With DFT-r2SCAN, we obtain for Cl in an interstitial position in zinc-blende BAs (in the lowest-lying minimum on its diffusion path) (remark: not checked against measurements) a min eig(Pij), elastic dipole tensor, q = +1, EF − E_VBM = 0 (positive for expansion) of 8.5 eV, an intermediate principal value of the elastic dipole tensor (positive = expansive) for charge state +1, Fermi level at the VBM of 12.0 eV and a largest elastic dipole eigenvalue at charge +1, Fermi energy at the valence-band maximum (positive if the lattice expands) of 44.3 eV.
Calculations on an H atom (neighbours Zn at 1.83 Å (which has 4 O), Zn at 2.09 Å (4 O); nearest O at 2.21 and 2.30 Å) with the most spin in its sphere at interstitial H (charge 0; as H on metal; nearest metals Zn at 1.8 Å, Zn at 2.1 Å, Ga at 2.4 Å, Zn at 2.4 Å and Zn at 2.9 Å) in a-InGaZnO (In:Ga:Zn = 1:1:4) with LAK on r2SCAN geometries (remark: a learned potential made the glass; this form is never the stable one in HSE06) yield an A_iso(¹H) of 977 MHz, a smallest-magnitude principal value of the ¹H hyperfine tensor of 973 MHz, a principal value of A(¹H) with the second-largest magnitude of 978 MHz and a principal value of A(¹H) with the largest magnitude of 979 MHz.
With DFT-PBEsol, we obtain for polar orthorhombic (Pca21) Hf0.5Zr0.5O2 ((001) film at -3% biaxial strain, one quasi-random Hf16Zr16O64 cell, uniform polarization reversal with oxygen crossing the cation planes, through Pbcm) (remark: the same calculation in r2SCAN+rVV10 missed its lab check; real films switch at far lower fields) an intrinsic switching field from the maximum slope of the energy path, forward of 19.2 MV/cm and an intrinsic Ec from the steepest slope of the path (backward) of 19.2 MV/cm.
Calculations on an O atom (bonded to 3 La at 2.28 to 2.31 Å; 5.7 Å into the amorphous La2O3 from the interface) in a stack of all-amorphous La₂O₃-on-SiO₂ stack with DFT-HSE06 (remark: one small model of the interface) yield a q_O (IAO, ground state) of -0.68 e.
Calculations on the reaction Ru(CH2CHCH2)2(cod)* + H* → Ru(CH2CHCH2)(cod)* + CH3CHCH2* on Ru(0001) (cod: 1,5-cyclooctadiene) with harmonic transition-state theory on optB88-vdW//rev-vdW-DF2 (remark: the same calculation in rev-vdW-DF2 missed its lab check on barriers) yield a log10 of the forward rate constant in site⁻¹ s⁻¹ at 200 °C and unit coverages of 1.3, a log10 of the forward rate constant in site⁻¹ s⁻¹ at 300 °C and unit coverages of 3.6, a log10 of the forward rate constant in site⁻¹ s⁻¹ at 400 °C and unit coverages of 5.1 and a log10 of the site-normalized backward rate constant in s⁻¹ at unit coverages, 300 °C of -13.3.
Calculations on restructured a-Al₂O₃ with OH groups after adsorption of 1.8 HCl molecules per nm² (periodic surface cell, 1.11 nm² in area) with r2SCAN+rVV10 (remark: a rebuilt layer, which a real surface needn't reach; one patch of a glass that a learned potential made) yield a total number of ruptured back bonds in the cell of 2.
With RPBE//rev-vdW-DF2, we obtain for CHCHCO(ads) → C₂H₂(ads) + CO(ads) on Rh(211) (remark: not checked against measurements) a ΔE of reaction with adsorbates at infinite separation of -1.09 eV.
Calculations on a Ga atom (bonded to 4 O at 1.83 to 1.87 Å) (the lower in coupling of 2 such) in low-density non-crystalline InGaZnO₄ (mass density 4.75 g/cm³) (no defects, quench #6) with LAK on r2SCAN geometries (remark: such values missed their lab check; a learned potential made the glass) yield a quadrupole interaction constant C_Q of the ⁷¹Ga nucleus of 9.6 MHz.
Calculations on gaseous ZrCl(NH2)2⁻ (singlet, anion of: diamidochlorozirconium) with r2SCAN-D4//ωB97X-D3(BJ) yield a singlet–triplet electronic energy gap (ET − ES) of 0.21 eV.
With DFT-r2SCAN, we obtain for O at an interstitial site in amorphous In-Ga-Zn oxide (In:Ga:Zn = 4:1:1 at. ratio) (where, in charge state 0, a peroxide bond joins an O with 2.21 and 2.24 Å bonds to In and an O with 2.16, 2.19 and 2.36 Å bonds to In) (remark: a learned potential made the glass; not checked against measurements, and a related check on crystals missed; the RPA puts such levels lower in energy; one site in one model) a (0/2−) level's depth below the conduction band minimum of 0.56 eV.
Calculations on a random distribution of O on the N sublattice of TiN [Fm-3m] (c = 12.0/100 per lattice site, or 24% relative to N sites only) with DFT-PBEsol yield an atomic RMSD from ideal lattice sites of 0.07 angstrom and a largest principal strain against the perfect crystal at equal volume (in any cell, uncertain by up to 2 points) of 0.1 %.
With r2SCAN+rVV10, we obtain for a vacuum-separated Hf₀.₅Zr₀.₅O₂ (001) slab containing 5 cation planes and constructed from the non-centrosymmetric orthorhombic structure (space group Pca2_1) (polar axis: c, ordering: alternate Hf and Zr planes, adsorbates: none, face labels: by as-cut polarization) (remark: this method missed its lab check; the film left that phase as it relaxed, and what it became depends on the search) a cation layer 1–2 spacing change vs. bulk (layer 1 at the positive polar face) of 5.2 %, a cation layer 2–3 spacing change vs. bulk (layer 1 at the positive polar face) of 5.1 %, a cation layer 3–4 spacing change vs. bulk (layer 1 at the positive polar face) of 4.1 % and a cation layer 4–5 spacing change vs. bulk (layer 1 at the positive polar face) of 7.6 %.